Simulation summary

tetragonal ordered Cs0.5K0.5TlPb in P4mm / GGA-PBEsol / compression modulus 14 GPa